- SiO2 on Si(001) under 1.5% biaxial tension, Si atom (bonded to 4 O at 1.61 to 1.63 Å; 1.1 Å into the amorphous SiO2 from the interface) in a stack: HSE06 (remark: one small model of the interface) ground-state Si partial charge from intrinsic atomic orbitals 1.83 e